DFT results

MoWRh6 (space group P-6m2)
functional: AM05+SOC
remark: doubtful: it includes the strain energy of another functional's geometry
energy of mixing from WRh3 and MoRh3 in the P63/mmc structure: -0.394 meV/atom